When Li on Zr's site in monoclinic ZrO2 [P21/c] is calculated with r²SCAN with HSE06 band edges, the highest thermodynamically stable charge state is 1 e and the lowest stable charge state is -3 e. We ran DD-RSH-CAM on O on N's site in Si2CN4 [Aea2] (on the 8b site with 1 C neighbours at a mean 1.21 Å) (remark: a further charge may be stable; this method missed its lab check) and found that its highest thermodynamically stable charge state is 1 e and its lowest stable charge state is -1 e. We ran r²SCAN+rVV10 with HSE06 band edges on the Mn_W defect in 2H-tungsten(IV) selenide (remark: a lower state may be missing; a further charge may be stable; this method missed its lab check) and found that its highest thermodynamically stable charge state is 1 e. We ran hybrid DFT (HSE06) on interstitial W in BN [F-43m] (remark: a lower state may be missing; this method missed its lab check) and found that its highest thermodynamically stable charge state is 3 e and its lowest stable charge state is -2 e. When the Cl_i defect in rhombohedral bismuth(III) telluride is calculated with r²SCAN+rVV10 with HSE06 band edges (remark: a lower state may be missing; this method missed its lab check), the highest thermodynamically stable charge state is 1 e and the lowest stable charge state is -1 e. When Se on As's site in CuAu-ordered GaAlAs2 [P-4m2] (an ordered alloy) is calculated with r²SCAN with HSE06 band edges (remark: this method missed its lab check), the highest thermodynamically stable charge state is 1 e and the lowest stable charge state is 0.00 e. We ran hybrid DFT (HSE06) on interstitial Cu in HfO2 [Pca21] (remark: a lower state may be missing; the carriers may be the host's own; a charge may not be stable; a further charge may be stable; this method missed its lab check) and found that its highest thermodynamically stable charge state is 3 e. We ran hybrid DFT (HSE06) on the Ru_Ti defect in tetragonal perovskite lead titanium oxide and found that its highest thermodynamically stable charge state is 1 e and its lowest stable charge state is -2 e.